Computed values

TaNb3Co2Si4 (Cm) | HSE06 | mean atomic volume 14 Å^3/atom
MnBeSeTe (P3m1) | MACE-MPA-0 (machine-learned potential) | mean atomic volume 24 Å^3/atom